Computed values

* amorphous SiO2 with one OH group to six Si (modelled as Si36O75H6), reaction Si-OH + H2S → Si-SH + H2O of one molecule with one Si-OH bond, at one 1.62 Å bond picked for a low product, with the attacked Si bonded to 4 O, and the leaving O to 1 H and 1 Si at an angle of 118° to the bond: PBE0-D3(BJ) on r²SCAN+rVV10 geometries (remark: not checked against measurements; the glass is a bond-switching model) E(pre-reaction complex) − E(empty glass) − E(free molecule) -0.67 eV
* (100) germanium with a 2×1 dimer reconstruction and every dimer atom singly Br-terminated, etch step (*Ge)2(*GeBr)GeBr + NH3(g) → (*Ge)2(*GeBr)Ge(NH2) + HBr(g) (NH3 replacing Br), A_cell = 1.28 nm²: r²SCAN+rVV10 (remark: not checked against measurements) binding energy of the reactant to the surface (negative if bound) -0.20 eV, reaction energy from separated reactants to separated products 0.78 eV, relative energy of the adsorbed product state (separated reactants = 0) 0.54 eV, desorption energy E_des of the volatile product 0.24 eV